First-principles data

Q: What does r2SCAN give for a substitutional Cu impurity at the Ir site in Ir3Ru3V2 [P-6m2, No. 187] (1 of 9 replaced)?
A: The density of states within about 0.4 eV of the Fermi level is 0.960 states/eV per atom.

Task: estimate the r2SCAN result for the (100) surface of Nb2TiMoC4 [I-4m2] (4.4 Å film).
Answer: mean distance to the nearest neighbour 2.099 Å, distance between the film's outermost nuclei 2.345 Å and shortest distance between two atoms 2.067 Å

Task: estimate the rVV10 result for Pd4Se2Te5S [P1].
Answer: mean distance from Te to its nearest neighbour 2.677 Å

Task: estimate the PET-OMAD-S (machine-learned potential) result for BaCaZn [I4mm, No. 107] (remark: without LO-TO splitting).
Answer: highest zone-center phonon frequency 142 cm⁻¹